DFT results

| Crystal | Symmetry | System | Theory | Remark | net magnetization [μB/atom] |
|---|---|---|---|---|---|
| orthorhombic Mn4FeCoNi2 | Pmmm | periodic 1/1 multilayer | rev-vdW-DF2 | doubtful | 0.5 |
| orthorhombic Gd2VAsO8 | Pmma | periodic 2/2 multilayer | HISS | - | 1.2 |